DFT results

[r2SCAN+rVV10] Al2CaBa2As4 (C2/m, no. 12): rms vibrational amplitude of Ba in the a direction at 298 K = 0.106 angstrom, root mean square displacement (RMSD) of Ba along the crystallographic b axis at 298 K = 0.106 angstrom, Ba c-axis RMS displacement at 298 K = 0.110 angstrom, rms vibrational amplitude of Ca in the a direction at 298 K = 0.102 angstrom, root mean square displacement (RMSD) of Ca along the crystallographic b axis at 298 K = 0.094 angstrom, Ca c-axis RMS displacement at 298 K = 0.096 angstrom
[r2SCAN+rVV10] ThSe3 (P21/m): calculated direct band gap = 1.50 eV, calculated band gap with SOC = 1.42 eV
[r2SCAN meta-GGA] Ba2CuB2O6 (C2/m, no. 12), for T = 600 K: median v_g (heat carriers, lowest-κ direction) = 1.5 km/s, κ-weighted median phonon lifetime for transport along the least conductive direction = 2.9 ps
[r2SCAN+SOC] Sn2HgMgP4 (I-4, no. 82) (remark: The undoped crystal's own electrons and holes change the coefficient by 10 μV/K or more up to 10¹⁸ per cm³ at 900 K, and the second set's often at heavier doping and lower temperature too. Those values hang on the gap, and on giving electrons and holes the same relaxation time. r2SCAN usually makes a gap too narrow. HSE06 gives these bands a gap of 1.33 eV): undoped thermopower S at 600 K with relaxation time inversely proportional to the DOS = -800 μV/K, undoped thermopower S at 900 K with relaxation time inversely proportional to the DOS = -518 μV/K
[HSE06+SOC] InPO4 (indium(III) phosphate) (Pnma, no. 62), p-type carriers: Seebeck coefficient at 600 K and a carrier concentration of 1e+18 cm⁻³ = 762 μV/K, Seebeck coefficient at 600 K and a carrier concentration of 1e+19 cm⁻³ = 563 μV/K, Seebeck coefficient at 600 K and a carrier concentration of 1e+20 cm⁻³ = 366 μV/K, Seebeck coefficient at 600 K and a carrier concentration of 1e+21 cm⁻³ = 174 μV/K
[r2SCAN meta-GGA] Sc8N5 (R-3m, no. 166): temperature coefficient of resistivity at 300 K = 0.45 % per K, specific electrical resistance at 77 K = 2.0 μΩ-cm, ρ_wire (8 nm, 300 K, best of three axes) = 37 μΩ-cm, current-weighted MFP at 300 K = 6.4 nm, Drude lifetime τ_D at T = 300 K = 15 fs, electronic thermal conductivity LσT at 300 K (Wiedemann–Franz) = 21 W/mK
[r2SCAN+U and HSE06] FeY3O6 (Cmc21, no. 36): C11 = 262 GPa, C12 = 80.8 GPa, C13 = 90.6 GPa, C22 = 246 GPa, C23 = 89.1 GPa, C33 = 316 GPa
[r2SCAN+U and HSE06] V3Zn2O8 (R-3m, no. 166) (remark: has imaginary modes): high-frequency dielectric constant = 5.31, real part of the refractive index = 2.31, birefringence Δn = 0.523, reflectance R (hν < E_g) = 0.156, α_e = 19.9 Å³ per formula unit, highest polar LO phonon frequency = 755 cm-1